DFT results

DD-PBE0 on HSE06 geometries gives the C_O–Mg_Zr center in baddeleyite (zirconia) (charge -1, spin 1/2, on the O site with 3 Zr at a mean 2.09 Å, about C1 symmetry, nucleus: Zr with 6 O at 2.10 to 2.29 Å and 1 C at 2.38 Å, 2.38 Å from the atom with the most spin) (remark: this charge is never the stable one) a quadrupolar coupling constant of ⁹¹Zr of -47.2 MHz and a ∫(ρ↑ − ρ↓) dV over the atom's Voronoi cell of 0.088 electrons.
PBEsol on HSE06 geometries predicts that the Sc_Hf–V_O center in ordered Hf0.5Zr0.5O2 in Pc (polar orthorhombic phase, Hf and Zr in alternate (001) planes, charge 0, spin 1/2, on the O site with 2 Hf and 1 Zr at a mean 2.11 Å, about C1 symmetry, nucleus: Zr with 7 O at 2.04 to 2.28 Å, 3.54 Å from the atom with the most spin) has a quadrupolar coupling constant of ⁹¹Zr of 22.9 MHz and a ∫(ρ↑ − ρ↓) dV over the atom's Voronoi cell of 0.008 electrons.